Computed values

[r²SCAN shifted to the HSE06 gap] SrMgSi2O6 [C2/c]: n∞ = 1.59, ion-clamped dielectric constant = 2.52, real part of the complex refractive index at 589 nm = 1.60, birefringence in the long-wavelength limit = 0.030, refractive-index anisotropy at 589 nm = 0.031, Abbe number = 71